Simulation summary

Calculations on orthorhombic ordered Sn0.1Ge0.3Si0.6 [Imm2, #44] with MACE-MPA-0 (machine-learned potential) yield a shear modulus (VRH average) of 34.10 GPa, a VRH Young's modulus of 88.29 GPa, a Voigt-Reuss-Hill Poisson ratio ν_VRH of 0.295, an empirically estimated Vickers hardness of 5.149 GPa, a polycrystalline longitudinal sound velocity of 5.601 km/s and an isotropic aggregate V_S of 3.022 km/s.
Calculations on trigonal NbZrCAs [P3m1, #156] with PET-MAD-S 1.6 (machine-learned potential) yield a shear modulus (VRH average) of 113.2 GPa, a VRH Young's modulus of 276.8 GPa, a highest Γ-point phonon frequency of the simulation cell of 529.4 cm^-1, a total energy with respect to the P-3m1 configuration with 10% unlike-atom pairs of 18.54 meV/atom, a Voigt-Reuss-Hill Poisson ratio ν_VRH of 0.223 and a polycrystalline longitudinal sound velocity of 6.568 km/s.
With PBEsol, we obtain for β-SrGeP2O8 a shear modulus (VRH average) of 55.97 GPa, a VRH Young's modulus of 136.8 GPa, a Voigt-Reuss-Hill Poisson ratio ν_VRH of 0.222, a polycrystalline longitudinal sound velocity of 6.286 km/s and an isotropic aggregate V_S of 3.757 km/s.
With SevenNet-l3i5 (machine-learned potential), we obtain for tetragonal Ag3ZnCu2Lu6 [I4mm, #107] a shear modulus (VRH average) of 23.69 GPa, a VRH Young's modulus of 64.26 GPa, a single-crystal elastic constant C11 of 107.7 GPa, a single-crystal elastic constant C12 of 50.19 GPa, a single-crystal elastic constant C13 of 62.34 GPa and a single-crystal elastic constant C33 of 106.0 GPa.
With rVV10, we obtain for triclinic C8H12O4 [P-1, #2] a shear modulus (VRH average) of 10.46 GPa, a VRH Young's modulus of 26.64 GPa and a Voigt-Reuss-Hill Poisson ratio ν_VRH of 0.274.
With MACE-MPA-0 (machine-learned potential), we obtain for rhombohedral LiNaGe2Cl6 [R3, #146] a shear modulus (VRH average) of 2.77 GPa, a VRH Young's modulus of 7.37 GPa, a single-crystal elastic constant C11 of 15.04 GPa, a single-crystal elastic constant C12 of 6.45 GPa, a single-crystal elastic constant C13 of 2.39 GPa and a single-crystal elastic constant C33 of 12.75 GPa.
Calculations on Ni5CuP [P4/mmm] with SevenNet-l3i5 (machine-learned potential) yield a shear modulus (VRH average) of 62.07 GPa, a VRH Young's modulus of 167.3 GPa, a single-crystal elastic constant C11 of 244.2 GPa, a single-crystal elastic constant C12 of 135.4 GPa, a single-crystal elastic constant C13 of 161.7 GPa and a single-crystal elastic constant C33 of 240.5 GPa.
With MACE-MPA-0+D3(BJ) (machine-learned potential), we obtain for Pb2HfTiO6 [Fm-3m] a shear modulus (VRH average) of 71.56 GPa, a VRH Young's modulus of 189.4 GPa, a single-crystal elastic constant C11 of 309.9 GPa, a single-crystal elastic constant C12 of 112.8 GPa, a single-crystal elastic constant C44 of 57.65 GPa and a Voigt-Reuss-Hill Poisson ratio ν_VRH of 0.323.
Calculations on tetragonal CaPb2NAs [P4/mmm, #123] with PET-OMat-S (machine-learned potential) yield a shear modulus (VRH average) of 16.92 GPa, a VRH Young's modulus of 45.95 GPa, a single-crystal elastic constant C11 of 76.35 GPa, a single-crystal elastic constant C12 of 41.75 GPa, a single-crystal elastic constant C13 of 35.75 GPa and a single-crystal elastic constant C33 of 107.8 GPa.
With r2SCAN, we obtain for rhombohedral Mn5Ge [R32, #155] (remark: not the ground state; doubtful) a shear modulus (VRH average) of 57.35 GPa, a VRH Young's modulus of 138.7 GPa, a single-crystal elastic constant C11 of 141.9 GPa, a single-crystal elastic constant C12 of 53.53 GPa, a single-crystal elastic constant C13 of 38.30 GPa and a single-crystal elastic constant C33 of 171.3 GPa.
With MACE-MPA-0 (machine-learned potential), we obtain for tetragonal Al4Ni5Ge [P4/mmm, #123] a shear modulus (VRH average) of 51.51 GPa, a VRH Young's modulus of 139.7 GPa, a single-crystal elastic constant C11 of 198.4 GPa, a single-crystal elastic constant C12 of 146.7 GPa, a single-crystal elastic constant C13 of 143.9 GPa and a single-crystal elastic constant C33 of 186.7 GPa.
With PBEsol, we obtain for orthorhombic ZnCdHgSe3 [Imm2, #44] a shear modulus (VRH average) of 17.83 GPa, a VRH Young's modulus of 48.35 GPa, a Voigt-Reuss-Hill Poisson ratio ν_VRH of 0.355, a polycrystalline longitudinal sound velocity of 3.512 km/s, an isotropic aggregate V_S of 1.663 km/s and an elastic-constant Debye temperature T_D of 187.1 K.